We ran r2SCAN+D3(BJ) on a sheet of Y2CI2 (P-3m1) (2 layers) and found that its ionization potential is 5.34 eV. When a neutral S antisite on the Se site (next to 1 Pt and 2 Sn) in a sheet of SnPtS2Se2 (supercell size: 36 atoms) is calculated with r2SCAN+D3(BJ)-ATM (remark: doubtful), the ionization potential is 5.82 eV. We ran r2SCAN on a (010)-oriented Rb4Hg2O surface (No. 12) (film thickness 8.5 Å) (remark: doubtful: the cells may differ in a second way, such as a distortion that only some of them made, so their differences needn't come from the stated change) and found that its ionization potential is 1.86 eV. When a (010) film of Rb2AgNbS4 (about 14 Å thick) is calculated with HISS+SOC, the ionization potential is 5.75 eV.